First-principles data

Fe3Co (P4/mmm), (114) surface / r2SCAN / surface energy: 2.82 J/m2
Mg2RhCu3(02-21) (R-3m) / r2SCAN / surface energy: 1.49 J/m2